Crystal	Space group	System	Method	E$_{vac}$ − E$_F$ [eV]	lab value
Pt2Ni	I4/mmm	(100) surface, 5.4 Å film	r2SCAN+SOC	5.1	-
tetragonal ZrAl$_3$(100) surface	-	film thickness 6.0 Å	PBEsol	4.4	ZrAl3 (phase not stated): work function = 3.31 eV (1400 K, approximate)
Sn3 Yb1	-	slab model of the (111) surface, ca. 11 Å thick	r2SCAN	3.8	-
Ag1 Ir1 La2(11-20) surface	R-3m	film thickness 8.4 Å	HISS	3.2	-
La5 Pt1 Zn4(110) surface	P4/mmm	film thickness 7.8 Å	PBEsol	3.1	-
Cu1 Mg1 Zr4(101) surface	P4/mmm	film thickness 12.1 Å	r2SCAN+D3(BJ)+SOC	3.3	-
Ag1 Zr4(101) surface	I4/mmm	film thickness 9.4 Å	rev-vdW-DF2	3.7	-
Fe3Sn	P63/mmc	(10-10) surface, 13.9 Å film	r2SCAN	4.6	-
Cr1 Nb1(110) surface	Pm-3m	film thickness 4.3 Å	HSE06	4.3	-
Co2 Cu1 Zr2(100) surface	P4/mbm	film thickness 13.2 Å	r2SCAN+rVV10	3.6	-
Al2 Ba1 Sr1(110) surface	Cmcm	film thickness 8.8 Å	rev-vdW-DF2	2.9	-
Mn1 Mo5 Nb6(001) surface	Immm	film thickness 13.4 Å	HSE06	4.6	-
Au1 Rh1 Sn2(11-20) surface	P-3m1	film thickness 10.4 Å	PBEsol	4.6	-
Ti2In3	P4/m	(110) surface, 9.5 Å film	r2SCAN	4.2	-
Al1 Hf2 Nb1(010) surface	Cmcm	film thickness 9.9 Å	HSEsol	3.9	-
La8 Pd1 Sn2	-	slab model of the (001) surface, ≈13-Å-thick layer with the outermost La substituted by Lu, indices in the ordered crystal's lattice basis	vdW-DF-cx	2.7	-